{"compound": "Cu3Au2Pd3", "space_group": "Pmmm", "system": "substitutional Mn on the Pd site (site 2 of 3), sublattice concentration 1/12", "method": "r2SCAN", "substitution energy [eV]": -0.33}
{"compound": "SnIn3Zn4Ba2", "space_group": "P-4m2", "system": "substitutional Au on the Zn site (site 2 of 3), sublattice concentration 1/16", "method": "PET-OMat-S (machine-learned potential)", "substitution energy [eV]": -0.46}